Calculated properties

Crystal & Space group & Functional & V/N [Å³ per atom] \\
\hline
CdSr$_{3}$S$_{4}$ & Pm-3m & r2SCAN+D4+SOC & 26 \\